BeCd₃Te₄ (Pmm2); DFT-HSE06; computed band gap 1.91 eV
eta-Mn₃N₂ (I4/mmm), +3% (001) biaxial strain, out-of-plane dimension fixed; r2SCAN+rVV10; net magnetic moment 0.00 μB/atom
Mg₂CdZn₂S₅ (I4̄m2), +3% (001) biaxial strain, out-of-plane dimension fixed; DFT-PBEsol (remark: without LO-TO splitting); highest zone-center phonon frequency 377 cm-1
KCaCoH₆ (F4̄3m); DFT (LDA) (remark: without LO-TO splitting); highest zone-center phonon frequency 1865 cm-1
SnGe₇Si₄ (P1), +1.6% (001) biaxial strain, out-of-plane dimension fixed; GFN1-xTB (tight binding); computed smallest direct gap 0.272 eV
Ti₄HfC₄ (I4/m); DFT-r2SCAN; formation energy -1.00 eV/atom
ZnCd3As4O14 (C2); DFT-r2SCAN; mean distance from Zn to its 5 nearest neighbours 2.109 Å; mean distance from Cd to its 5 nearest neighbours 2.283 Å
KAgSe (P6₃/mmc); DFT-PBEsol; formation energy -0.66 eV/atom
GdScO₂ (R3̄m), P = 12 GPa; DFT-PBEsol; volume 15.5 Å³/atom
LaCuGa₆ (P4/mmm); DFT-HSE06; computed band gap 0.00 eV
CsZnInBr₄Cl₂ (C2); mTASK; mean electron effective mass 2.06 m_e
Mg₂La₂Pd (I4/mmm); DFT-PBEsol (remark: without LO-TO splitting); highest zone-center phonon frequency 218 cm-1